Within PET-MAD-S 1.6 (machine-learned potential), Y₂Sc₃N₅ (space group C2/m) is found to have a volume of 13 Å³/atom.